Computed values

CsAg2Br2Cl in Cmcm by r2SCAN+rVV10 => V/N 31.3 Å³ per atom
Ni6IrCu2 in C2/m by DFT (r2SCAN) => mean Ni Bader volume 10.9 Å3, mean Ir Bader volume 15.2 Å3, mean Cu Bader volume 11.2 Å3
tetragonal Co4PdPt5 in P4/mmm, tetragonal by DFT (r2SCAN) => Bader partial charge averaged over Co sites 0.60 e, Bader partial charge averaged over Pd sites 0.07 e, Bader partial charge averaged over Pt sites -0.49 e
tetragonal ScZr2Cu in I4/mmm, tetragonal by DFT (r2SCAN) (remark: metallic, and in good metals electrons carry most of the heat) => Pugh ratio (K/G) 2.08, vl 5.03 km s⁻¹, transverse elastic wave velocity vt 2.72 km s⁻¹, average acoustic velocity 3.03 km s⁻¹, ΘD 332 K, minimum phonon thermal conductivity 0.79 W/m-K
defect stannite ZnGa2Se4 in I-42m, tetragonal by r2SCAN + SOC => energy separation between the VBM and the split-off band 0.38 eV, valence-band spin splitting Δv 0.00 meV, spin-splitting energy ΔE (CB) 0.00 meV, CB spin-splitting coefficient α 0.09 eV Å
Ag3PtF7 in Cm by DFT (r2SCAN) => electron effective mass at 6° from the normal to the bc plane 0.62 mₑ, me* along b 0.66 mₑ, effective mass mn* for electrons 6° away from the c axis 0.67 mₑ
orthorhombic MgIr3B4 in Cmcm, orthorhombic by DFT (r2SCAN) => 450 nm reflectance 46 %, 550 nm reflectance 44 %, 633 nm reflectance 43 %, 650 nm reflectance 43 %
monoclinic Mn2O(BO3) in P21/c, monoclinic by r2SCAN+U shifted to the HSE06 gap => refractive index in the long-wavelength limit 2.05, high-frequency relative permittivity 4.19, n at 589 nm 2.24, Δn (long-wavelength limit) 0.305, birefringence at 589 nm 0.572, photon energy at which the direct absorption coefficient reaches 1 μm⁻¹ 2.51 eV
orthorhombic Ti3RhPd2 in Pmmm, orthorhombic by DFT (r2SCAN) => d(log moment)/d(log volume) 2.48, hydrostatic bulk modulus 173 GPa
tetragonal PbZr3O8 in I-42m, tetragonal by DFT (r2SCAN) => Pb 6s orbital occupancy per atom 0.9, normalized first moment of the occupied Pb 6s projected density of states about the VBM -6.75 eV, Pb 6p orbital occupancy per atom 0.9, normalized first moment of the occupied Pb 6p projected density of states about the VBM -3.47 eV, Zr 4d orbital occupancy per atom 1.7, normalized first moment of the occupied Zr 4d projected density of states about the VBM -2.87 eV
trigonal Zr6CN in P-31c, trigonal by DFT (r2SCAN) => formation energy from the elements -0.74 eV/atom
rhombohedral PbBi6Te10 in R-3m, rhombohedral by r2SCAN+rVV10 shifted to the HSE06 gap => calculated E_onset − Eg 0.26 eV, photon energy at which the direct absorption coefficient reaches 10 μm⁻¹ 1.45 eV, α_dir(589 nm) 85 per μm, ideal solar cell efficiency for a 0.5 μm thick absorber with direct absorption only 23.3 %
orthorhombic Sr2PtIrN2 in Pmmm, orthorhombic by DFT (r2SCAN) => interband imaginary permittivity ε″ at 3 eV 6.1, interband imaginary permittivity ε″ at 5 eV 3.1
tetragonal BaCo2GeAs in I4mm, tetragonal by DFT (r2SCAN) => C11 129 GPa, C12 11.3 GPa, C13 53.5 GPa, C33 84.8 GPa, C44 43.8 GPa, C66 42.8 GPa
HfFe4Au in F-43m by DFT (r2SCAN) => CIELAB lightness L* 82, a* coordinate in CIELAB color space -1, b* (CIELAB color) 7, C* 7
NiAs-type CrTe in P63/mmc by DFT (r2SCAN) => μ_Cr 3.86 μ_B, μ_Te -0.16 μ_B; vs experimental value: ordered moment 2.45 μB (NiAs type, for Cr)